Crystal & Space group & Method & Result \\
\hline
beta-Al$_3$Dy & - & DFT-r2SCAN & imaginary part of the interband dielectric function at 3 eV 22; imaginary part of the interband dielectric function at 5 eV 7.8 \\
Co$_2$FeHf$_8$ & C2/m, #12 & DFT-r2SCAN & magnitude of m$_s$(Fe) with SOC 1.27 Bohr magnetons \\
RhTcLaSi$_2$ & I$\bar{4}$m2, #119 & DFT-r2SCAN & optical absorption per unit volume of a small spherical particle in water between 400 and 700 nm 16 μm²/μm³; optical absorption per unit volume of a small spherical particle in water between 700 and 1350 nm 6.5 μm²/μm³ \\
NiCo16FeS16 & P4/mmm & DFT-r2SCAN & EFG V$_{zz}$ (Ni) 0.19 ×10²¹ V/m²; η$_Q$(Ni) 0.00; absolute value of the nuclear quadrupole coupling constant of nickel 0.728 MHz; highest pure quadrupole resonance frequency of nickel 0.364 MHz; EFG V$_{zz}$ (Fe) 0.13 ×10²¹ V/m²; η$_Q$(Fe) 0.00 \\
Zr3Cu2 & I4/mmm & DFT-r2SCAN & density of states at the Fermi level 0.72 per eV per atom \\
PaCr$_2$BeO$_6$ & P1, #1 & r²SCAN+U & antiferromagnetic-to-paramagnetic transition temperature 32 K; T$_{MFA}$ 54 K; Curie–Weiss temperature -44 K; magnon bandwidth 10 meV; max. magnon speed 2.6 km/s; lowest spin-wave speed c$_{min}$ 0.73 km/s \\
UGd$_2$Se$_5$ & Pnma, #62 & DFT-r2SCAN & selenium 4p occupation number per atom 4.5; occupied Se 4p band center relative to the valence band maximum -2.95 eV \\
Ni$_2$Tl$_3$F$_7$ & Cmmm, #65 & r²SCAN+U+rVV10 & mean local plus induced spin moment per Ni atom 2 Bohr magnetons \\
GaMo3S6 & Imm2 & DFT-r2SCAN & average Bader charge of Ga 1.29 e; average Bader charge of Mo 1.26 e; average Bader charge of S -0.84 e \\
ZnGa2Bi2 & P4/mbm & DFT-r2SCAN & theoretical electronic band gap 0.00 eV \\
Ca3Pt7Si4 & C2/m & DFT-r2SCAN & heat of formation -1.00 eV per atom \\
C$_{14}$H$_{14}$MnN$_{10}$ & P$\bar{1}$, #2 & r²SCAN+rVV10 shifted to the HSE06 gap & refractive index at 589 nm at 40° to the c axis 1.76; refractive index at 589 nm for light polarized at 23° to b 1.84; refractive index at 589 nm in a direction 54° from the a axis 2.36 \\